First-principles data

compound, space group, theory, G-modulus [GPa], elastic modulus [GPa]
tetragonal B20P20Si, I4_1md, DFT (r2SCAN), 169, 379
rhombohedral N2Nb3, R-3c, DFT (r2SCAN), 130, 338
monoclinic FeLu4O10Sb, Pm, r²SCAN+U, 89, 228
FeScO3, Pnma, DFT (r2SCAN), 88, 230
Mn2WO6, P321, r²SCAN+U, 49, 133
CaSc2S4, Pnma, DFT (r2SCAN), 41, 104
tetragonal CCrHfTi, P4mm, DFT (r2SCAN), 106, 259
orthorhombic CdFe2Te4, Pmn2_1, DFT (r2SCAN), 11, 29
NbVS4, Pmma, r²SCAN+rVV10, 26, 68
WMo2N6, Cmcm, DFT (r2SCAN), 224, 557
rhombohedral AlCu3Ga4N4V12, R3, DFT (r2SCAN), 140, 347
tetragonal CoCrErSi2, P4/nmm, DFT (r2SCAN), 93, 226
cubic AgC12La20Mn8Sb7, Fm-3m, DFT (r2SCAN), 40, 99
rhombohedral B3RbSi, R-3m, DFT (r2SCAN), 79.8, 181
tetragonal As2BaGaLiO5Sc2Sr2, I-4m2, DFT (r2SCAN), 57, 140
monoclinic O5Pb3Ti, P2_1, r²SCAN+rVV10, 24, 58
triclinic Ca2FeNbO6, P1, DFT (r2SCAN), 87, 222
tetragonal Mg5Mo2O8, I4/mmm, r²SCAN+U, 118, 288
tetragonal N11Si6Y3, P4bm, DFT (r2SCAN), 102, 251